DFT results

Formula, Space group, Theory, Volume-normalized absorption cross section of a small nanosphere in water (400–700 nm) [μm²/μm³], Volume-normalized absorption cross section of a small nanosphere in water (700–1350 nm) [μm²/μm³]
lithium vanadium disulfide (LiVS₂), "P3̄m1, no. 164", r2SCAN meta-GGA, 6.4, 5.4
YMgGa₃, "Cmcm, no. 63", r2SCAN meta-GGA, 12, 7.0
La₂RuAuN, "P4/mmm, no. 123", r2SCAN meta-GGA, 25, 5.2
V₃Zn, "Cmmm, no. 65", r2SCAN meta-GGA, 12, 4.8
Sc₃ZrAs₄, "Cmmm, no. 65", r2SCAN meta-GGA, 12, 7.6
ScNi₄Sn₆, "I4̄2m, no. 121", r2SCAN meta-GGA, 13, 6.1
Sr2PdCu3Ga4, P-4m2, r2SCAN meta-GGA, 29, 3.6
Zr₈Pd₃Ag, "P4/mmm, no. 123", r2SCAN meta-GGA, 14, 3.9
Sn₂Sb₂Te₅, "P3̄m1, no. 164", r²SCAN+rVV10, 9.4, 2.4
Cu₂SbSe₃, "C2/m, no. 12", r²SCAN+rVV10, 8.9, 7.4
Pd₃Sb, "I4/mmm, no. 139", r2SCAN meta-GGA, 16, 3.1
La2WN3, Immm, r2SCAN meta-GGA, 18, 8.0
Sr2Au3Ga5, Ibam, r2SCAN meta-GGA, 23, 4.8
LaCo₄Ga, "P6̄m2, no. 187", r2SCAN meta-GGA, 18, 4.9
LaY₅Ag₄, "P4/mmm, no. 123", r2SCAN meta-GGA, 31, 6.4
Fe₂AuAl, "I4/mmm, no. 139", r2SCAN meta-GGA, 20, 5.5
VWIr6, P4/mmm, r2SCAN meta-GGA, 6.7, 2.6
δ2-molybdenum mononitride, -, r2SCAN meta-GGA, 15, 3.6
Ni₈PtSi₄B₂, "I4̄2m, no. 121", r2SCAN meta-GGA, 15, 5.3
Y₃RuCu, "Pmmn, no. 59", r2SCAN meta-GGA, 16, 5.6
Mn₃Pd₄Ga, "I4/mmm, no. 139", r2SCAN meta-GGA, 13, 4.4
BaHfAu₂Ga₂, "P6̄m2, no. 187", r2SCAN meta-GGA, 15, 4.2
ScW5Mo6, Immm, r2SCAN meta-GGA, 11, 4.0
La3Ag4Au4, Immm, r2SCAN meta-GGA, 31, 5.4
Ti3Ag, P4/nmm, r2SCAN meta-GGA, 16, 4.2
Ti2AuGa2, P4/mbm, r2SCAN meta-GGA, 13, 5.0
Pd₃AuSb₆Te₂, "R3̄, no. 148", r2SCAN meta-GGA, 11, 4.2
Sc6SbAs5, C2/m, r2SCAN meta-GGA, 12, 4.1
La₃As₂Se, "Immm, no. 71", r²SCAN+rVV10, 9.0, 14
BiPdPtO₆, "P3̄1c, no. 163", r2SCAN meta-GGA, 10, 9.3
Sc₂MgPt₄Ga, "R3̄m, no. 166", r2SCAN meta-GGA, 31, 2.3
Sc₃Ni₂₀P₆, "Fm3̄m, no. 225", r2SCAN meta-GGA, 15, 4.9